First-principles data

We ran r2SCAN on r2SCAN+rVV10 geometries on the reaction In-O + NH3 → In-NH2 + H-O of one molecule with one In-O bond in amorphous InGaZnO4 (at one 2.09 Å bond picked for a low transition state, with the attacked In bonded to 5 O, and the leaving O to 1 Zn and 2 In at angles of 93° and 132° to the bond) (remark: not checked against measurements; a learned potential made the glass; other bonds change too; the search is unsure in glasses with a metal; includes a lasting rearrangement of the glass) and found that its reactant complex energy with respect to the isolated molecule and the empty glass is 0.29 eV.
When the reaction Si-Si + H2 → Si-H + H-Si of one molecule with one Si-Si bond in Si-rich a-SiN:H with 13 at.% H (Si$_{52}$N$_{56}$H$_{16}$ model) (one typical site, d(Si–Si) = 2.37 Å, attacked Si coordination 1 H + 2 N + 1 Si, leaving Si coordination 2 N + 2 Si, angles to the bond at the leaving atom 105°, 115°, 124°) is calculated with r2SCAN on r2SCAN+rVV10 geometries (remark: not checked against measurements; the glass is a bond-switching model), the reactant complex energy with respect to the isolated molecule and the empty glass is 1.78 eV.
When the reaction Al-O + HCl → Al-Cl + H-O of one molecule with one Al-O bond in amorphous Al$_{3}$O$_{3}$N network (one representative bond, length 1.76 Å, reacting Al center with 2 O and 2 N neighbors, departing O with 3 Al at 93° and 137° relative to the bond) is calculated with PBE0-D3(BJ) on r2SCAN+rVV10 geometries (remark: not checked against measurements; a learned potential made the glass; the search is unsure in glasses with a metal), the reactant complex energy with respect to the isolated molecule and the empty glass is 3.29 eV.
We ran r2SCAN+rVV10 on the reaction Hf-N + H2 → Hf-H + H-N of one molecule with one Hf-N bond in amorphous Hf$_{2}$Si$_{2}$O$_{5}$N$_{2}$ network (for a single site chosen for its low-energy transition state, bond length 2.01 Å, the Hf under attack bound to 3 O and 2 N and the departing N to 4 Hf, Hf–N–Hf angles to the bond 96°, 103° and 151°) (remark: not checked against measurements; a learned potential made the glass; the search is unsure in glasses with a metal) and found that its reactant complex energy with respect to the isolated molecule and the empty glass is 0.07 eV.